Computed values

Calculations on CaAgAsS4 (space group I-4) (I-4 order with 78% unlike pairs) with SCAN (remark: doubtful: it includes the strain energy of another functional's geometry) yield a total energy with respect to the I-4 configuration with 100% unlike-atom pairs of -20.12 meV per atom.
With SCAN, we obtain for AlAgGeO4 (space group #82) (I-4 configuration, 33% heteroatomic pairs) (remark: doubtful: it includes the strain energy of another functional's geometry) a total energy with respect to the I-4 configuration with 100% unlike-atom pairs of 52.60 meV per atom.
Calculations on ordered KIn0.5Ga0.5Te2 (space group #5) with MS-PBEl (remark: doubtful: it includes the strain energy of another functional's geometry) yield a total energy with respect to the I-4 configuration with 100% unlike-atom pairs of -2.849 meV per atom.
Calculations on GaKSiS4 (space group #82) (I-4 configuration, 33% heteroatomic pairs) with GGA-PBEsol yield a total energy with respect to the I-4 configuration with 100% unlike-atom pairs of 58.17 meV per atom.
Calculations on OsRbCsO4 (space group #5) with LDA (remark: doubtful: it includes the strain energy of another functional's geometry) yield a total energy with respect to the I-4 configuration with 100% unlike-atom pairs of -0.326 meV per atom.
With revTPSS, we obtain for AlNaSiO4 (space group #82) (I-4 configuration, 33% heteroatomic pairs) (remark: doubtful: it includes the strain energy of another functional's geometry) a total energy with respect to the I-4 configuration with 100% unlike-atom pairs of 87.31 meV per atom.